Calculated properties

cubic C (carbon) [Fd-3m], O_{C}–Al_{C} complex, charge 0, Cs symmetry, atom: the defect's O, with 2 C and 1 Al as neighbours by HSE06 at r²SCAN's lattice → single-atom (Einstein) wavenumber (stiffest axis, with all other atoms held) 896 cm-1